| crystal | space group | theory | electron band mass [m_e] |
|---|---|---|---|
| H1 Se2 Ta1 | R3m | HSE12s | 0.53 |
| Bi2 Ca1 O2 Sr4 | P4/mmm | r2SCAN | 0.19 |
| ScIn4N5 | I4/m | SCAN+rVV10 | 0.14 |
| HfZrS6 | Pm | rev-vdW-DF2 | 0.72 |